Ge dangling bond with mixed back-bonding (two Si, one Ge) near SiO2-covered relaxed Si0.5Ge0.5(001), 0.5 Å into the Si0.5Ge0.5 from interface 2, total charge 0, reaction: Ge• + HCl → Ge-Cl + H; LC-ωPBE + transition-state theory with a kT/h prefactor (remark: one path at one site in one model; a route with other bond changes is lower; the released atom ends up bonded, not free; not checked against measurements); base-10 logarithm of the zero-point-corrected forward rate in s⁻¹ at 125 °C 0.5; base-10 logarithm of the zero-point-corrected forward rate in s⁻¹ at 400 °C 5.8; log10 of the ZPE-corrected reverse rate constant in s⁻¹ at 125 °C -6.6; log10 of the ZPE-corrected reverse rate constant in s⁻¹ at 400 °C 1.6
α-cristobalite SiO2(101) with 4.9 single silanols per nm², band of the antisymmetric Mo-Cl stretch of Cl bonded to Mo (the higher in wavenumber of 2 such; one mode per cell) at the reacting site after the step O-MoCl4* + SiH4 → O-MoHCl3* + SiH3Cl (earlier: MoCl5 binds at O-H and loses Cl as HCl), 1.6 nm² cell; rev-vdW-DF2 (remark: not checked against measurements; the product may have lower forms; less sure, as it couples to atoms that were held); IIR per cell (E ⊥ surface) 0.0 km/mol
acetic acid adsorbed on AlN(10-10), with one NH2 on each top Al and one H on each top N, coverage 1.08 per nm², reacted: split into C2H3O2 (unbound) and H (on N), 1 O-H bond opened; ωB97M-V//r2SCAN+rVV10 (remark: not checked against measurements; other products may be lower); reaction energy for chemisorption from the gas, with reaction at the surface (negative = exothermic) -1.15 eV
hydroxylated α-Al2O3(0001), with 15.3 bridging OH per nm², Al atom (in C4H10AlO4; bonded to O and C, and to 3 O of the surface) of the adsorbed product of the step O-AlMe(OiPr)* + O3 → O-AlMe(OCMe2-OOOH)* (earlier: AlMe2(OiPr) monomer binds at O-H and loses Me as CH4), coverage 0.73 per nm²; HSE06 ΔSCF on r2SCAN+rVV10 geometries (remark: its lab check passed, but had no case like this; the product may have lower forms); EB(Al 2p3/2) − EB(substrate Al 2p3/2) 0.15 eV
Si40C44H60 model of a-SiC:H at 42 at% H, reaction Si-Si + HBr → Si-Br + H-Si of one molecule with one Si-Si bond, single representative site, bond length 2.31 Å, nearest neighbors 1 H, 2 C and 1 Si for the attacked Si and 2 C and 2 Si for the leaving Si, whose other bonds lie at 103°, 113° and 114° to the breaking bond; transition-state theory on r2SCAN+rVV10 (remark: not checked against measurements; the glass is a bond-switching model; other bonds change too; may be several orders of magnitude too high; the highest of 2 saddles; no tunnelling or back reaction); lg k at 25 °C (rate constant k in s⁻¹, reactant molecule already beside the bond) -9.6; base-10 logarithm of the per-bond reaction rate in s⁻¹ under equilibrium with the gas phase (p = 1 bar, T = 25 °C) -24.4
polar orthorhombic (Pca21) ZrO2 with La on 12.5% of the cation sites and compensating vacancies on 3.12% of the O sites, (001) epitaxial film, biaxial strain of +2%, alloy modelled by one Zr28La4O62 SQS, spatially uniform switching via a tetragonal structure; HSE06 on r2SCAN+rVV10 geometries (remark: not checked against measurements; the polar phase is strongly distorted; the tetragonal structure is distorted; the reversed state isn't stable); Eb to reach the tetragonal phase 5.6 meV per formula unit
a-Al2O3 on a-InGaZnO4, Zn atom (bonded to 4 O at 1.97 to 2.03 Å; 1.9 Å from the defect's centre; 4.1 Å into the amorphous InGaZnO4 from the interface) at an O vacancy (charge +2; 3.9 Å into the amorphous InGaZnO4 from the interface) in a stack; HSE06 hybrid DFT (remark: one small model of the interface; includes a wider rearrangement of the stack; an unsure alignment); IAO partial charge on Zn in the ground state 1.54 e
uncovered, distorted (100) face of TaN in its cubic phase, surface Ta atom (bonded to 5 N, and to C of the adsorbate; 0.5 Å below the adsorbate-free surface's top heavy atom; one of 2 alike) beside intact adsorbed Ru(EtCp)2, areal coverage of 0.65 per square nanometer; r2SCAN ΔSCF on r2SCAN+rVV10 geometries (remark: its lab check passed, but had no case like this; the thin slab distorts; the surface is metastable, as it has a lower form; a lower magnetic state wasn't used; partly dissociated, with a bond stretched by over 18%; the slab is probably too thin, so it may be 0.4 eV off; its calibration, in a metal, may not carry over; a bond of the surface opens); Ta 4f7/2 core-level binding energy (CLBE, Fermi-level reference, aligned to one measured peak) 23.94 eV
Si(100)-2×1 with the dangling bond of every dimer atom saturated by one Cl, etch step FNO(g) → F (held as an anion, near the surface but with no covalent bond to it) + NO (near the surface, with no covalent bond to it), with none of the surface's bonds parted, where the NO is held as a cation (the first reaction of FNO near the Si-Si back bond of (*Si)2(*SiCl)SiCl), 1.18 nm² surface cell; r2SCAN+rVV10 (remark: the saddle may be that of another motion; so low a frequency is only rough); lower limit of the transition-state imaginary vibrational frequency 174 cm^-1
amorphous InGaZnO_x (In/Ga/Zn molar ratio 4/1/1), H atom (neighbours Zn at 1.69 Å (which has 4 O), In at 1.80 Å (5 O); nearest O at 2.62 and 2.81 Å) at interstitial H (charge -1; as H on metal; nearest metals Zn at 1.7 Å, In at 1.8 Å, Ga at 2.8 Å, In at 3.3 Å and In at 3.4 Å); LAK on r2SCAN geometries (remark: such values missed their lab check, which had only other elements; a learned potential made the glass; usually not the lowest form at this charge); ²H quadrupole coupling constant C_Q 0.067 MHz; ηQ 0.38
dissociation of Si3H8* into SiH3SiH2* and SiH3* on the Si-terminated NbSi2(10-12) slab precovered by N(CH3)2 at 3.9 per nm², surface cell area 1.53 nm²; harmonic transition-state theory on RPBE//rev-vdW-DF2 (remark: the surface itself rearranges; the layer rearranges into a higher form than its reference, and a lower one may exist; any barrier to entering the layer is left out; only an estimate, as no saddle converged); log10 of the unblocked reaction probability per gas-surface encounter at 300 °C (no blocking by the layer) -28.3
ScAl (space group Pm-3m), vacancy-mediated K diffusion, Sc-site substitutional–vacancy pair, vacancy also on the Sc site; PBEsol on r2SCAN geometries (remark: not checked against measurements; may not be converged with the cell's size); Eb(solute–vacancy), with Eb > 0 for attraction 0.17 eV
amorphous In-Ga-Zn oxide (In:Ga:Zn = 1:2:1), Zn atom (bonded to 4 O at 1.93 to 1.97 Å), defect-free, quenched sample 6; HSE06 on r2SCAN geometries (remark: such values missed their lab check; a learned potential made the glass); ⁶⁷Zn quadrupolar coupling constant C_Q 13.5 MHz
amorphous InGaZnO_x (In/Ga/Zn molar ratio 5/1/3), O atom (bonded to 2 In and 1 Zn; to 3 In and 1 Zn without the defect; 3.34 Å from the defect) at interstitial H (charge +1; as a hydroxyl; nearest metals In at 2.5 Å, Ga at 2.5 Å, Zn at 2.9 Å, In at 2.9 Å and In at 3.1 Å); r2SCAN meta-GGA (remark: not checked against measurements; a learned potential made the glass; includes a lasting rearrangement of the glass; without the cell's charged background, about 0.2 eV higher per unit of positive charge; with the core hole its sign may differ); initial-state O 1s core-level shift (CLS) from the mean O binding energy in the defect-free film -0.27 eV; defect-induced initial-state shift in the O 1s binding energy of the same atom -0.39 eV
HfO2(001) (monoclinic, clean surface), surface O atom (bonded to 2 Hf, and to C of the adsorbate; level with the adsorbate-free surface's top heavy atom) beside intact adsorbed C2H4, areal coverage of 0.95 per square nanometer; r2SCAN on r2SCAN+rVV10 geometries (remark: the surface is metastable, as it has a lower form; a bond of the surface opens); O Bader charge (ground state) -1.25 e; Q_Bader of O (final state, incl. core-hole charge) -0.74 e
ZB GaN containing 25% strontium and 25% germanium (cation basis), σ = 0, single SQS configuration, Ga24Sr12Ge12N48; r2SCAN+rVV10; effective coordination number of N 3.0; mean bond length of nitrogen atoms 1.938 Å
gaseous W(CO)5(thf), name: pentacarbonyl(tetrahydrofuran)tungsten; ωB97M-V//ωB97X-D3(BJ); C 2p character of the excess-electron orbital in the fragmented anion 45 %; O 2p character of the excess-electron orbital in the fragmented anion 20 %; W 5d character of the excess-electron orbital in the fragmented anion 20 %; fraction of the fragmented anion's excess-electron orbital lying outside the occupied free-atom shells 8 %; RMS radius of the excess-electron orbital in the fragmented anion 2.2 Å
metathesis reaction TiHCl3 + SiH4 → TiH2Cl2 + SiH3Cl in the gas phase; transition-state theory with Eckart tunneling on PBE0-D3(BJ)//ωB97X-D3(BJ) (remark: not checked against measurements); log10 of the high-pressure-limit rate constant (cm³ molecule⁻¹ s⁻¹) at 100 °C -25.7; log10 of the high-pressure-limit rate constant (cm³ molecule⁻¹ s⁻¹) at 200 °C -23.1; log10 of the high-pressure-limit rate constant (cm³ molecule⁻¹ s⁻¹) at 300 °C -21.4; log10 of the high-pressure-limit rate constant (cm³ molecule⁻¹ s⁻¹) at 400 °C -20.2
F⁻ attack on a MoO2(OH)-OMoO2OH cluster representing MoO3 with Mo–O bond rupture in aqueous medium, 4 additional explicit water molecules, 1 M etchant, pathway in which the metal first binds the incoming group; r2SCAN-D4/SMD//B3LYP-D4 (remark: this method missed its lab check; the metal has fewer neighbors than in many solids, so may react far more easily than its film; the metal may hold too few waters; ωB97M-V's barriers on metals are below measured ones; forms with a further bridge, which can be much lower, were left out); largest free energy barrier at 25 °C measured from the reactants or any preceding minimum 28.5 kJ/mol; log10 of the Eyring rate constant per bond (s⁻¹) at 25 °C and 1 M etchant 7.8
thermal (plasma-free) ALD of Co on Co(0001), Co(CO)3(NO) + CH3CH2OH chemistry, doses: 10 Pa for 2 s then 100 Pa for 10 s, with 5 s purges; a mean-field microkinetic model on rev-vdW-DF2 (worse than guessing on published processes) (remark: this model missed its lab check; may miss an oxide, with no Hubbard U; the model has no sink for the precursor's carbon, so any that stays limits growth; unlimited, CVD-like growth from an endless supply of gas, with solid C favoured); net Co GPC at 400 °C 1300 atoms/nm²
near-interface Si dangling bond (back bonds: 2 Si, 1 O) in HfSiO4 on Si(001), 0.6 Å into the Si from interface 2, the lower (001) face of Si against HfSiO4, total charge +1, reaction: Si-H → bare Si + H in a nearby bond; HISS + transition-state theory with a kT/h prefactor (remark: one path at one site in one model; the products have a lower arrangement; the same calculation in HSE06 missed its lab check); log10 of the ZPE-corrected reverse rate constant in s⁻¹ at 125 °C 6.1; log10 of the ZPE-corrected reverse rate constant in s⁻¹ at 400 °C 9.1
anatase titania, Ni incorporated on the Ti sublattice, overall spin moment 1 μB when the defect charge is +1, 0 μB when it is 0; DD-r2SCAN (remark: the same atoms are lower as another defect; a lower electronic state was found; from an extrapolated curve; such values missed their lab check); E_rel (q = +1, from the q = 0 geometry) 1.24 eV; electron–phonon coupling strength (Huang–Rhys factor) in charge state +1, from the geometry of charge state 0 32
Al2Sc (space group Fd-3m), substrate-free layer, 0.65 nm thick, parallel to the (111) plane, slab of 5 atomic planes cleaved to leave Al 1.64 Å above the underlying Sc plane on each face, conduction along [1-21] at 300 K; r2SCAN meta-GGA (remark: not checked against measurements; very sensitive to the Fermi level); ballistic Landauer conductance per unit width at μ − EF = -0.2 eV 5.59 G₀/nm; ballistic Landauer conductance per unit width at μ − EF = -0.1 eV 5.67 G₀/nm; ballistic Landauer conductance per unit width at μ − EF = +0.1 eV 2.55 G₀/nm; ballistic Landauer conductance per unit width at μ − EF = +0.2 eV 2.76 G₀/nm
a 3-atom Ag cluster on Mo(110), with half a layer of O in threefold hollows (2×1), lowest form found, unreacted with the surface; DFT (PBEsol) (remark: the same calculation in r2SCAN+rVV10 missed its lab check); cluster binding energy per atom vs. separated adatoms on the surface (positive = bound) 0.20 eV; energy per atom relative to the bulk metal 0.55 eV; energy released per atom on forming the adsorbed cluster from free gas-phase atoms (positive if exothermic) 2.54 eV
near-interface V_Ga, fully strained (pseudomorphic) Al0.5Ga0.5N on GaN(0001), depth 1.6 Å in GaN, interface 2 = N-polar (000-1) GaN meeting Al0.5Ga0.5N, 4 N nearest neighbours; TASK (remark: one site in one model; one charge is only metastable; the defect moves or rebonds away from this site; a broken-symmetry spin state; the same calculation in HSE06 missed its lab check); Fermi level position above the GaN VBM where the stable charge state changes between +2 and +1 -0.16 eV
amorphous In-Ga oxide (In:Ga = 2:1), In atom (bonded to 7 O at 2.17 to 2.39 Å), defect-free, quenched sample 5; HSE06 on r2SCAN geometries (remark: such values missed their lab check, which had only other elements; a learned potential made the glass); C_Q(¹¹⁵In) 142 MHz
a-Hf0.5Zr0.5O2 on a-SiO2, Zr atom (bonded to 5 O at 1.94 to 2.25 Å and 1 Si at 2.88 Å; 2.0 Å from the defect's centre; 1.2 Å into the amorphous Hf0.5Zr0.5O2 from the interface) at an O vacancy (charge 0; 0.3 Å into the amorphous Hf0.5Zr0.5O2 from the interface) in a stack; r2SCAN ΔSCF on HSE06 geometries (remark: atoms' shifts narrowly missed their lab check; one small model of the interface); Zr 3d chemical shift relative to the same atom in the absence of the defect -0.29 eV
initially bare 4H-SiC(11-20), after adsorbing 14.9 HCl per nm², 1.07 nm² cell; r2SCAN+rVV10 (remark: a rebuilt layer, which a real surface needn't reach); mean Bader charge of added Cl bonded to 1 Si -0.77 e; average Cl–Si distance for added Cl with 1 bonded Si neighbours 2.049 Å
amorphous InZnO_x (In/Zn = 5/1), O atom (bonded to 3 In; 3.80 Å from the defect) at an O vacancy (charge 0; the missing O was bonded to 3 In; nearest metals In at 1.8 Å, In at 1.9 Å, In at 2.4 Å, Zn at 3.0 Å and In at 3.8 Å); LAK on r2SCAN geometries (remark: such values missed their lab check; a learned potential made the glass); oxygen-17 quadrupolar coupling C_Q 2.56 MHz
amorphous-phase LaAlO3, reaction La-O + H2 → La-H + H-O of one molecule with one La-O bond, at one 2.4 Å bond picked for a low transition state, with the attacked La bonded to 7 O, and the leaving O to 1 Al and 2 La at angles of 102° and 125° to the bond, with the molecule beside it, before it reacts; r2SCAN+rVV10 (remark: a learned potential made the glass); distance between the attacked La and the leaving O 2.48 Å; La–H distance (attacked atom to the molecule's attacking atom) 2.76 Å; attacking hydrogen–transferred hydrogen separation 0.77 Å; leaving O–transferred H separation 1.84 Å
C (space group Fd-3m), Ge on C's site next to Mg on C's site, charge +1, spin 1/2, about Cs symmetry, nucleus: C with 4 C at 1.52 to 1.55 Å, 2.31 Å from the atom with the most spin, mean of 2 alike; HSE06 hybrid DFT; isotropic HFCC for ¹³C 18.3 MHz; anisotropic ¹³C HFC A_aniso (A∥ = A_iso + 2A_aniso) 5.22 MHz; net unpaired spin inside the atomic Voronoi polyhedron 0.036 electrons; atomic s spin population ρs (PAW sphere) 0.003 electrons; atomic p spin population ρp (PAW sphere) 0.025 electrons
RuO2 (space group P42/mnm), rutile-type structure, in shear on (110) along [001], other stresses relaxed; RPBE; shear stress (true) at 21% applied shear strain 21.1 GPa; shear stress (true) at 24.5% applied shear strain 23.4 GPa